Computed values

## tetragonal SrTiO3 (I4/mcm), Tc on Ti's site, charge 0, spin 3/2, about C1 symmetry
PBEsol on HSE06 geometries results
remark: some of the distortion may be the host's own
net spin magnetization summed over all O sites: 0.77 electrons
net spin magnetization summed over all Sr sites: 0.03 electrons
net spin magnetization summed over all Tc sites: 1.83 electrons
net spin magnetization summed over all Ti sites: 0.37 electrons